1. amorphous SiO2 surface bearing 4.1 OH per square nanometre, etch step (*O)2SiF2 + HF(g) + HF(g) → (*O)SiF3 + *OH + HF(g) (HF breaking the Si-O back bond, with a second HF as the proton's relay; once the site has reacted with 1 HF), at a site where one Si atom starts bonded to F at 1.57, F at 1.58, O at 1.59, O at 1.61 Å, 1.45 nm² cell: transition-state theory on r2SCAN+rVV10 (remark: this method missed its lab check on barriers; one patch of a glass that a learned potential made; one site of one small amorphous model; the surface is metastable, as it has a lower form) log10 of the rate constant of crossing the barrier in s⁻¹ (from the adsorbed state, 25 °C) -7.1, log10 of the rate constant of crossing the barrier in s⁻¹ (from the adsorbed state, 250 °C) 0.7, log10 of the rate constant of crossing the barrier in s⁻¹ (from the adsorbed state, 600 °C) 4.8
2. otherwise clean Si(001)-2×1, with one As atom as the first atom's partner in its dimer, reaction H* + H* → H2(g) (recombinative desorption) at neighbouring atoms of two dimers in one row (Si-H and Si-H), 2.36 nm² cell: transition-state theory on r2SCAN+rVV10 (remark: this method missed its lab check on barriers; a bare dimer is flat rather than buckled in some state) log10 of the rate constant of crossing the barrier in s⁻¹ (400 °C) -2.5, log10 of the rate constant of crossing the barrier in s⁻¹ (600 °C) 1.4, log10 of the rate constant of crossing the barrier in s⁻¹ (800 °C) 3.8, log10 of the rate constant of crossing the barrier in s⁻¹ (1000 °C) 5.5